DFT results

DFT-r2SCAN run on beta-silicon nitride, B_{Si}-C_{N} pair, q = +2, point group C1 finished: bond length r(C–N) in the defect centre = 1.342 angstrom, average distance between the defect B atom and 3 neighboring N atoms = 1.487 angstrom, net μ_spin = 0 μ_B